Ni6AuZn5 (P2/m), (001) surface, 12.5 Å film; vdW-DF-cx (remark: doubtful: the cells may differ in a second way, such as a distortion that only some of them made, so their differences needn't come from the stated change); density of states within about 0.2 eV of the Fermi energy 0.458 states/eV per atom